DFT results

Compound & Space group & Case & Functional & Result \\
\hline
La$_4$AsS$_7$ & #115 & - & SevenNet-0 (machine-learned potential) & frequency of the lowest Γ-point optical mode (negative values denote imaginary frequencies) -74.70 cm-1 \\
SnGeO$_3$ & #63 & - & MACE-MPA-0 (machine-learned potential) & frequency of the lowest Γ-point optical mode (negative values denote imaginary frequencies) 70.85 cm-1 \\
Cd$_2$UO$_5$ & #15 & biaxial ε$_∥$ = +2%, (001) plane & DFT-PBEsol & frequency of the lowest Γ-point optical mode (negative values denote imaginary frequencies) 51.38 cm-1; orientationally averaged electronic relative permittivity ε$_r$,∞ 5.074; direction-averaged n(0) 2.252 \\
Hf8Co3Cu & C222 & - & PET-OMat-S (machine-learned potential) & frequency of the lowest Γ-point optical mode (negative values denote imaginary frequencies) 44.04 cm-1 \\